Computed values

- amorphous SiO2 with 4.1 OH per nm², band of the antisymmetric deformation of CH3 bonded to O (4 modes per cell) at the reacting site after the step O-H* + SiPh(OMe)3 → O-SiPh(OMe)2* + MeOH, 1.5 nm² cell: r2SCAN+rVV10 (remark: such values missed their lab check in r2SCAN+rVV10; one small patch, and a learned potential made the glass; the product may have lower forms) lowest harmonic frequency in the band 1487 cm⁻¹, upper end of the band's harmonic frequency range 1498 cm⁻¹
- NH2/NH-terminated β-Si3N4(0001) (6.0 NH2 nm⁻², 6.0 NH nm⁻²), band of the umbrella of CH3 bonded to Si (2 modes per cell) at the reacting site after the step N-H* + SiMe2(NMe2)2 → N-SiMe2(NMe2)* + HNMe2, cell area 1.5 nm²: r2SCAN+rVV10 (remark: such values missed their lab check in r2SCAN+rVV10; the product may have lower forms) lowest harmonic frequency in the band 1258 cm⁻¹, upper end of the band's harmonic frequency range 1267 cm⁻¹
- otherwise hydrogen-terminated Si(110) surface, band of the rock of SiH3 bonded to Ge (2 modes per cell) at the reacting site before the step SiH3* → SiH* + H2(g) (at two bonded surface atoms (Ge-SiH3 and Ge-H)), cell area 1.3 nm²: r2SCAN+rVV10 lowest harmonic frequency in the band 509 cm⁻¹, upper end of the band's harmonic frequency range 524 cm⁻¹
- otherwise H-covered Ge(110), band of the rock of GeH3 bonded to Ge (2 modes per cell) at the reacting site after the step GeH4(g) → GeH3* + H* (at two bonded surface atoms (bare Ge and bare Ge)), 1.4 nm² cell: r2SCAN+rVV10 (remark: the product may have lower forms) lowest harmonic frequency in the band 454 cm⁻¹, upper end of the band's harmonic frequency range 463 cm⁻¹